WOF4 (tungsten oxide tetrafluoride) (No. 79)
functional: rev-vdW-DF2
remark: has imaginary modes
ΔE(C2/m − this structure): 0.033 eV atom⁻¹